Calculated properties

The point defect V_Pd⁰ in Mg₃YPd₄ [P4/mmm] (32-atom cell, from the pure elements) was studied in DFT (r2SCAN), where its formation enthalpy equals 1.6 eV.

The point defect V_Ge⁰ in W₂Mo₂GeSi₇ [P4mm] (48-atom cell, from the pure elements) was studied in DFT (PBEsol), where its formation enthalpy equals 2.1 eV.

Within SOGGA, the point defect V_Pt⁰ (next to 9 Pt and 3 W) in WPt₅ [R32] (24-atom cell, W-rich) is found to have a formation enthalpy of 1.5 eV.

A neutral Cu vacancy in Ac2CoCuO6 [C2/m] (40-atom cell, from the pure elements) was studied in BEEF-vdW (remark: doubtful: it includes the strain energy of another functional's geometry), where its formation enthalpy equals 0.9 eV.

The point defect Niᵢ⁰ in Ni₅Ge₃ [P6₃/mcm] (32-atom cell, Ni-rich) was studied in DFT-LDA (remark: doubtful: it includes the strain energy of another functional's geometry), where its formation enthalpy equals -0.7 eV.

Within hybrid DFT (HSE06), the point defect Liᵢ⁰ in Ca₂GeP₂ [Cmc2₁] (30-atom cell, from the pure elements) (remark: doubtful: it includes the strain energy of another functional's geometry) is found to have a formation enthalpy of 0.4 eV.

Within DFT (r2SCAN), the point defect V_C⁰ (next to 3 Ta and 3 Ti) in Ta₃Ti₂C₅ [R-3m] (40-atom cell, from the pure elements) is found to have a formation enthalpy of 1.1 eV.

Within DFT (PBEsol), the point defect V_Au⁰ in CaAuF₄ [I4/mcm] (24-atom cell, from the pure elements) is found to have a formation enthalpy of -0.2 eV.

A neutral Fe-on-Nb antisite (site 2 of 5) in Nb14WFe [P4/mmm] (32-atom cell, from the pure elements) was studied in DFT (r2SCAN), where its formation enthalpy equals 0.4 eV.

Within hybrid DFT (HSE06), the point defect V_Pb⁰ in K₂PbZrTe₄ [P2/m] (32-atom cell, from the pure elements) (remark: doubtful: it includes the strain energy of another functional's geometry) is found to have a formation enthalpy of 2.8 eV.

A neutral Sr vacancy in SrMgPt2Si2 [P-3m1] (54-atom cell, from the pure elements) was studied in DFT (r2SCAN), where its formation enthalpy equals 3.9 eV.

Within hybrid DFT (HSE06), the point defect Hᵢ⁰ in HfZrTi₂N₄ [R-3m] (32-atom cell, from the pure elements) (remark: doubtful: it includes the strain energy of another functional's geometry) is found to have a formation enthalpy of 1.8 eV.

The point defect V_Si⁰ in a sheet of AlPSiS (48-atom cell, from the pure elements) was studied in r2SCAN+D4, where its formation enthalpy equals 1.9 eV.

The point defect Ag_Au⁰ (site 1 of 2) in Ba₈Au₅Ag [I-4] (28-atom cell, from the pure elements) was studied in DFT (PBEsol), where its formation enthalpy equals 1.0 eV.

A neutral Hg vacancy (next to 2 S and 2 Te) in MgHg2STe2 [Cm] (36-atom cell, from the pure elements) was studied in MACE-MPA-0 (machine-learned potential), where its formation enthalpy equals 1.2 eV.

Within hybrid DFT (HSE06), a neutral Cl vacancy (next to 1 Cd and 2 Mg) in a sheet of MgCd2Cl6 (27-atom cell, from the pure elements) is found to have a formation enthalpy of 3.7 eV.

Within DFT (PBEsol), the point defect V_Si⁰ (site 1 of 3) in Sr₂Pt₃PdSi₄ [P-4m2] (30-atom cell, from the pure elements) is found to have a formation enthalpy of 1.7 eV.

The point defect V_Sn⁰ (next to 3 Ge and 1 Sn) in Sn₃Ge₃Si₁₀ [Cm] (32-atom cell, from the pure elements) was studied in SevenNet-l3i5 (machine-learned potential), where its formation enthalpy equals 1.2 eV.

Within DFT (r2SCAN), a neutral N interstitial in CaPt3B [P-6m2] (30-atom cell, from the pure elements) is found to have a formation enthalpy of 2.0 eV.

Within DFT (r2SCAN), the point defect Cr_Mo⁰ in Hf₂Mo₃Cr [R-3m] (24-atom cell, from the pure elements) is found to have a formation enthalpy of 0.5 eV.

A neutral Si vacancy (next to 3 Ge and 1 Si) in Sn5Ge4Si3 [Cm] (36-atom cell, from the pure elements) was studied in hybrid DFT (HSE06) (remark: doubtful: it includes the strain energy of another functional's geometry), where its formation enthalpy equals 0.5 eV.

The point defect V_Cd⁰ in BeCdSSe [P3m1] (36-atom cell, from the pure elements) was studied in PET-OMAD-S+D3(BJ) (machine-learned potential), where its formation enthalpy equals 1.4 eV.

A neutral Cs vacancy in CsMgInAs2 [C2/m] (30-atom cell, from the pure elements) was studied in DFT (PBEsol), where its formation enthalpy equals 2.5 eV.

The point defect V_Y⁰ (next to 1 Bi, 7 Mg and 6 Y) in Mg₅Y₆Bi [Immm] (24-atom cell, from the pure elements) was studied in hybrid DFT (HSE06) (remark: doubtful: it includes the strain energy of another functional's geometry), where its formation enthalpy equals 1.6 eV.

The point defect Au_Ir⁰ in Ir₂AuZn₃ [Cmmm] (24-atom cell, from the pure elements) was studied in DFT (PBEsol), where its formation enthalpy equals 0.2 eV.

Within PET-MAD-S 1.6 (machine-learned potential), the point defect V_Al⁰ (site 2 of 3) in Hf₂CoAl₈ [P4/mmm] (33-atom cell, from the pure elements) is found to have a formation enthalpy of 1.7 eV.

The point defect V_In⁰ (site 1 of 2) in Ag₁₅In₄Bi [P4/mmm] (40-atom cell, from the pure elements) was studied in DFT (r2SCAN) (remark: doubtful), where its formation enthalpy equals 0.8 eV.

Within DFT (PBEsol), the point defect Ir_Ti⁰ in TiIrAl₃ [Pm-3m] (30-atom cell, from the pure elements) is found to have a formation enthalpy of -0.4 eV.

Within vdW-DF-cx, the point defect Agᵢ⁰ in Sr₂Ag₄In₃Al [P-4m2] (30-atom cell, from the pure elements) (remark: doubtful: it includes the strain energy of another functional's geometry) is found to have a formation enthalpy of 0.9 eV.

The point defect P_In⁰ (site 4 of 6) in In₃PSb₂ [P3m1] (36-atom cell, from the pure elements) was studied in DFT-LDA (remark: doubtful: it includes the strain energy of another functional's geometry), where its formation enthalpy equals 2.2 eV.

Within r2SCAN+rVV10, the point defect V_Ni⁰ (next to 6 Cu, 2 Ni and 4 Sn) in Ni₃Cu₃Sn₂ [Pmmm] (32-atom cell, from the pure elements) is found to have a formation enthalpy of 0.6 eV.

Within r2SCAN+rVV10, the point defect V_Ta⁰ in TaNiSi [P-62m] (27-atom cell, from the pure elements) is found to have a formation enthalpy of 1.5 eV.